Q: What does DFT (r2SCAN) give for a (10-11) slab of yttrium sesquiselenide in R-3c (t_film = 8.8 Å)?
A: The conduction band minimum below the vacuum level is 4.28 eV.

Q: What does DFT (PBEsol) give for a (11-20) film of CaLaPd4Ga2 (about 9 Å thick)?
A: The cell parameter a is 7.557 Å, the unit cell dimension b is 9.391 Å, the average nearest-neighbor distance is 2.639 Å and the vertical distance between the top and bottom atoms is 6.832 Å.